{"compound": "bcc W(110) / 7 atomic planes of Ta-terminated rock-salt TaN(111) / fcc Cu(111) junction", "system": "stack listed bottom to top, 10:9:12 surface unit cells, maximum strain 4.1%, twist between close-packed rows of successive crystals 0° then 29°", "method": "RPBE", "remark": "the same calculation in r2SCAN missed its lab check; an idealized interface; a lower structure may exist", "ideal work of adhesion between the TaN layer and the tungsten below it [J/m²]": 5.71, "W_ad between the TaN and the upper Cu [J/m²]": 3.20}
{"compound": "the C11b MoSi2(110) / 4 atomic planes of bcc Mo(110) / C11b MoSi2(110) junction", "system": "listed from the bottom up, matched at 4:10:4 surface cells, strained by up to 0.9%, each crystal's close-packed rows turned from the last one's by 4° then 4°", "method": "RPBE", "remark": "the same calculation in r2SCAN missed its lab check; an idealized interface", "adhesion work at the Mo/top MoSi2 interface [J/m²]": 3.75}